Computed values

MoGeSi (Cmmm, no. 65), (0 1 0)-oriented surface, 16.2 Å thick film; DFT-PBEsol (remark: doubtful: it includes the strain energy of another functional's geometry); surface energy 1.96 J/m²
thorutite (ThTi2O6), (0 1 0)-oriented surface, 3.8 Å thick film; DFT-r2SCAN; surface energy 0.88 J/m²
MgCdZn2O4 (P3m1, no. 156), (11-20)-oriented surface, 8.3 Å thick film; MACE-MPA-0 (machine-learned potential); surface energy 0.82 J/m²
Ru5Ni (Pmn21), (100) surface, 6.8 Å film; PET-OMat-S (machine-learned potential); surface energy 2.95 J/m²
Ta2O5 (Pmmn), (010) surface, 19.7 Å film; DFT-r2SCAN (remark: doubtful: it includes the strain energy of another functional's geometry); surface energy 0.85 J/m²
CoNiAl2 (P4/mmm), (110) surface, 8.0 Å film; MEAM (force field); surface energy 1.50 J/m²
TiSnSe4 (Imma, no. 74), (1 1 0)-oriented surface, 7.8 Å thick film; MACE-MPA-0 (machine-learned potential); surface energy 0.21 J/m²
Ta5Nb (P2/m), (100) surface, 11.4 Å film; PET-OMAD-S (machine-learned potential); surface energy 2.74 J/m²
rock-salt GeTe, (1 0 0)-oriented surface, 18.0 Å thick film; DFT (LDA) (remark: doubtful: the cells may differ in a second way, such as a distortion that only some of them made, so their differences needn't come from the stated change); surface energy 0.28 J/m²
L12 LaPd3 (Pm-3m, no. 221), (1 1 1)-oriented surface, 4.8 Å thick film; DFT-r2SCAN (remark: doubtful: it includes the strain energy of another functional's geometry); surface energy 1.11 J/m²
YFe2Si2 (I4/mmm, no. 139), (1 0 0)-oriented surface, 5.9 Å thick film; DFT-PBEsol (remark: doubtful); surface energy 2.63 J/m²
zinc-blende InN, (1 1 0)-oriented surface, 3.5 Å thick film; DFT-PBE (remark: doubtful: it includes the strain energy of another functional's geometry); surface energy 1.16 J/m²
zinc-blende GaN, (1 1 0)-oriented surface, 6.4 Å thick film; BLYP (remark: doubtful: it includes the strain energy of another functional's geometry); surface energy 1.49 J/m²
W6Mo (R-3, no. 148), (11-20)-oriented surface, 6.0 Å thick film; EAM (force field); surface energy 3.00 J/m²
Ta2Co (I4/mcm, no. 140), (1 0 1)-oriented surface, 5.8 Å thick film; DFT-PBE; surface energy 2.82 J/m²
schiavinatoite (BNbO4), (1 1 0)-oriented surface, 6.5 Å thick film; WC; surface energy 1.58 J/m²
orthorhombic LaScO3 (Pnma, no. 62), (0 0 1)-oriented surface, 11.3 Å thick film; DFT-PBE (remark: doubtful: it includes the strain energy of another functional's geometry); surface energy 1.05 J/m²
Ti2NbN3 (I4/mmm), (001) surface, 19.2 Å film; DFT-r2SCAN (remark: doubtful: it includes the strain energy of another functional's geometry); surface energy 1.49 J/m²
ThSiO4 (I41/amd), (110) surface, 12.6 Å film; MACE-MPA-0 (machine-learned potential); surface energy 1.11 J/m²
RuRh (P-6m2, no. 187), (11-20)-oriented surface, 8.1 Å thick film; PET-MAD-S 1.6 (machine-learned potential); surface energy 3.04 J/m²
Pb4SnSe4Te (R3m), (11-20) surface, 4.3 Å film; DFT-PBEsol; surface energy 0.27 J/m²
thortveitite-type Mg2As2O7, (1 1 0)-oriented surface, 15.5 Å thick film; DFT-r2SCAN (remark: doubtful: the cells may differ in a second way, such as a distortion that only some of them made, so their differences needn't come from the stated change); surface energy 0.61 J/m²
PdSe (P63/mmc), (11-20) surface, 3.9 Å film; PET-OMAD-S (machine-learned potential); surface energy 0.58 J/m²
WGeSi (I4mm, no. 107), (1 1 0)-oriented surface, 7.0 Å thick film; RPBE (remark: doubtful: it includes the strain energy of another functional's geometry); surface energy 1.80 J/m²